DFT results

## TaMoSe3S, atomically thin sheet
DFT-PBEsol results
remark: doubtful
work function: 5.56 eV

## PbZnSeTe [Fmmm]
revPBE results
density of states within about 0.2 eV of the Fermi level: 0.392 states/eV per atom